First-principles data

Compound; Space group; Functional; K0 [GPa]; experiment
antiperovskite Ca3PbO; -; PBE+D3(BJ); 57; -
ordered Mg0.2Zn0.8Te; R3m, no. 160; PET-OMAD-S (machine-learned potential); 45; -
NbVC; P2_1/m, no. 11; SevenNet-0 (machine-learned potential); 177; -
ordered Sn0.25Ge0.25Si0.5O2; Cmm2, no. 35; MACE-MPA-0 (machine-learned potential); 229; -
SiC3; P-4m2, no. 115; revPBE; 270; -
zincblende gallium mononitride; F-43m, no. 216; rev-vdW-DF2; 173; GaN (wurtzite, P63mc): bulk modulus 203 GPa
WMoO6; Pmn21; r²SCAN+rVV10; 69; -
ordered Ga0.5Al0.5As0.5Sb0.5; P3m1, no. 156; PET-OMat-S+D3(BJ) (machine-learned potential); 59; -
In2B2AsP3; Pm; PBEsol; 84; -
ordered Sn0.5Ge0.5; P6_3mc, no. 186; PBEsol; 53; -
ordered Mg0.2Zn0.8O; Imm2, no. 44; SevenNet-0 (machine-learned potential); 126; -
TiV2Fe3; P-3m1; PET-OMat-S (machine-learned potential); 188; -